First-principles data

| crystal | symmetry | system | functional | frequency below which heat is carried in 100 nm grains (50%) [cm-1] | frequency below which heat is carried in 100 nm grains (90%) [cm-1] |
|---|---|---|---|---|---|
| CrVAsO₆ | P4₂nm, tetragonal | T = 300 K | r²SCAN+U | 147 | 327 |
| Mn₂(SO₄)(OH)₂ | C2/c, monoclinic | T = 300 K | r²SCAN+U | 66 | 188 |